Computed values

r2SCAN+U gives Mg4Mn5Te3O18(010) (P-1, no. 2) a specific surface energy of 1.10 J m-2.
r²SCAN gives Nb4ON3 (I4/mmm) a magnetic moment per atom of 0.00 μ_B/atom.
r²SCAN predicts that LaYIn6 (P4/mmm, no. 123) has an average energy of a set of vacancies of 0.86 eV.
r2SCAN+U gives VSbO5 (C2/c, no. 15) a density ρ of 4.16 g cm⁻³ and an energy relative to the most stable decomposition products of -34 meV per atom.
r2SCAN+rVV10 gives Li2ReBr6 (R-3, no. 148) a ΔE_f of -1.03 eV/atom.
r²SCAN gives ScCoNiSn (F-43m, no. 216) a shear modulus μ of 77 GPa and an elastic modulus (E) of 194 GPa.
r²SCAN gives chalcopyrite silver aluminium sulfide an E_b (hydrogenic donor) of 62.6 meV, an effective donor Bohr radius a_D of 15.2 Å and a total (electronic + ionic) dielectric constant ε_0 for screening of a point charge of 7.6.
r²SCAN predicts that the (103) surface of Dy2PtAl4Si2 (I4/mmm) has a specific surface energy of 1.43 J m-2.
r²SCAN gives Zn24PaV15O64 (Cm, no. 8) a density ρ of 5.10 g cm⁻³, an energy relative to the most stable decomposition products of 19 meV per atom and an atomization energy per atom of 5.00 eV/atom.
r²SCAN predicts that La3Pt2Cu (Pnma, no. 62) has a bulk modulus B_0 of 65 GPa.
HSE06 predicts that Hg2Si2Sb3P (C2) has a calculated E_g (direct) of 0.41 eV and a calculated E_gap with SO coupling of 0.31 eV.
r2SCAN+U predicts that double perovskite Ca2MnWO6 has a density ρ of 5.72 g cm⁻³ and an energy relative to the most stable decomposition products of -17 meV per atom.